Crystal; Symmetry; Method; Electron density-of-states effective mass [m_e]; NC (300 K) [cm⁻³]; Energy separation to the next conduction band [eV]; Effective hole mass [m_e]; mh* (DOS) [m_e]; Effective DOS Nv (T = 300 K) [cm⁻³]
magnesium difluoride; Imma, no. 74; r2SCAN; 0.67; 1.4e+19; 4.63; 10; 18; 1.8e+21